crystal; symmetry; method; result
AlAgCs2As2; Ibam; r²SCAN+rVV10; CBM effective mass 0.37 m₀
NiZr5As3; P63/mcm; r2SCAN meta-GGA; "imaginary dielectric function ε2 (interband only) at 3 eV 13; imaginary dielectric function ε2 (interband only) at 5 eV 14"
La2BC; C2/m; r²SCAN+rVV10; centre of gravity of the occupied C 2p states with respect to the Fermi energy -3.05 eV
ZnCuV; Cmme; r2SCAN meta-GGA; "Vzz(V) 1.62 ×10²¹ V/m²; EFG asymmetry (V) 0.65; V quadrupolar coupling magnitude 2.03 MHz; highest V NQR frequency 0.417 MHz; Vzz(Cu) 1.08 ×10²¹ V/m²; EFG asymmetry (Cu) 0.16"
Co2Nb9S6; P-62m; r2SCAN meta-GGA; "N_3d(EF) of Co in states/(eV·Co atom) 0.49; N_4d(EF) of Nb in states/(eV·Nb atom) 0.49; N_3p(EF) of S in states/(eV·S atom) 0.059"
Ta2MnSe5; Cmcm; r2SCAN meta-GGA; average manganese spin moment with its induced spin polarisation included 3.16 μ_B
Zn2Rh2Sr3; Pbcm; r2SCAN meta-GGA; electronic DOS at the Fermi energy 0.44 per eV per atom
NpThK2O6; Fm-3m; r2SCAN meta-GGA; "electron DOS effective mass 23 m₀; effective DOS Nc (T = 300 K) 2.8e+21 cm⁻³; E(next same-spin CB) − E(lowest CB) 0.00 eV; hole density-of-states effective mass 37 m₀; effective density of states at the valence band edge at 300 K 5.6e+21 cm⁻³; VB1–VB2 splitting in the spin channel of the VBM 0.47 eV"